Calculated properties

When the H_i⁰ defect in anti-NiAs-type NbN (36-atom cell) is calculated with PBE, the largest shift of a host atom is 0.056 Å.